{"compound": "CaNdMnTiO6", "space_group": "Pc", "method": "HSE", "remark": "4f levels left out", "computed band-gap energy [eV]": 1.88}
{"compound": "BaHg3Cd8S12", "space_group": "P1", "method": "HSEsol", "computed band-gap energy [eV]": 1.64}
{"compound": "Li4SrCu2", "space_group": "Cmmm", "system": "(010) surface", "method": "the study of adsorption in HSE06 (starting from r2SCAN's structures)", "DFT-HSE06 adsorption energy of atomic hydrogen [eV]": -0.691, "CO adsorption energy (HSE06) [eV]": -1.14, "HSE06 adsorption energy of H relative to that of CO [eV]": 0.45}
{"compound": "Na2SnSe3", "space_group": "P21/c", "method": "HSE", "computed Eg^dir [eV]": 2.33, "computed fundamental gap including spin–orbit effects [eV]": 2.27, "density [g/cm^3]": 3.83, "decomposition energy ΔEd (compound minus competing phases) [meV atom⁻¹]": -5, "measured": "Na2SnSe3 (orthorhombic): density 3.86 g/cm³ (single crystal, calculated from X-ray cell)"}
{"compound": "YPt5As", "space_group": "P4/mmm", "system": "(001) surface", "method": "the study of adsorption in BEEF-vdW (on RPBE's structures)", "BEEF-vdW ensemble standard deviation of the CO adsorption energy [eV]": 0.20}
{"compound": "Tl9SbTe6", "space_group": "I4", "method": "the study of doping limits (r2SCAN+rVV10, against HSE06's band edges)", "n-type Fermi-level pinning position below the conduction band edge [eV]": 0.47, "p-type dopability limit above the valence band edge [eV]": -0.22}
{"compound": "Fe2Pd3", "space_group": "Cmcm", "method": "r²SCAN", "mean atomic volume [Å3/atom]": 14.2}
{"compound": "Ti2CrRh", "space_group": "P4/mmm", "method": "r²SCAN", "compression modulus [GPa]": 167}
{"compound": "Zr2AlGe", "space_group": "Amm2", "method": "r²SCAN", "mean atomic volume [Å3/atom]": 19.2}
{"compound": "Co3Ir", "space_group": "P-6m2", "method": "r²SCAN", "minimum anti-site pair energy [eV]": -0.47}
{"compound": "CoGe", "space_group": "Pm-3m", "method": "r²SCAN", "density [g/cm^3]": 8.98, "decomposition energy ΔEd (compound minus competing phases) [meV atom⁻¹]": 217, "cohesive energy per atom [eV/atom]": 4.19, "N(EF) [per eV per atom]": 0.25, "measured": "CoGe (Ni3Sn4 type, C2/m): density 8.24 g/cm³ (pycnometric)"}
{"compound": "anorpiment (As2S3)", "system": "phosphorus substituting for sulfur (P_S)", "method": "the study of a defect (r2SCAN+rVV10, along one configuration coordinate)", "defect electron-phonon coupling strength (Huang-Rhys S)": 15.1, "acceptor-related photoluminescence bandwidth (room temperature) [eV]": 0.31}
{"compound": "LiYbSb", "space_group": "Pnma", "system": "(210) surface", "method": "r²SCAN", "remark": "on (210), C next to Li and Yb, H to Li, Sb and Yb", "activation barrier Ea for CH4(ads) dissociation calculated with the r2SCAN functional [eV]": 1.51, "r²SCAN barrier height Eb for dissociative chemisorption of gaseous CH4 [eV]": 1.295, "CH4 dissociation TS energy (r2SCAN) [eV]": 1.30}
{"compound": "CdSnSbAs", "space_group": "Cc", "method": "r2SCAN+rVV10", "density [g/cm^3]": 5.72, "decomposition energy ΔEd (compound minus competing phases) [meV atom⁻¹]": 9, "cohesive energy per atom [eV/atom]": 2.77}
{"compound": "MnNi4", "space_group": "Cmmm", "method": "revTPSS", "density [g/cm^3]": 8.95, "N(EF) [per eV per atom]": 0.76}
{"compound": "LiCuIn2Te4", "space_group": "I-4", "method": "the study of doping limits (r2SCAN, against HSE06's band edges)", "n-type Fermi-level pinning position below the conduction band edge [eV]": 0.39, "p-type dopability limit above the valence band edge [eV]": 0.12, "lesser of the p-type doping limit above EV and the n-type doping limit below EC [eV]": 0.12}